Simulation summary

r²SCAN-L gives Li3NbO4 (space group I-42m, #121) (remark: doubtful) a CBM effective mass of 3.13 m_e.